DFT results

According to PBEsol, ZrPd2Cu (I4/mmm) (on the lattice of ZrPd2Au) has a bulk resistivity at room temperature of 13.3 μΩ-cm. At the r2SCAN level, Mo2CSi (Imm2) (remark: doubtful: the cells may differ in a second way, such as a distortion that only some of them made, so their differences needn't come from the stated change) shows a bulk resistivity at room temperature of 45.2 μΩ-cm.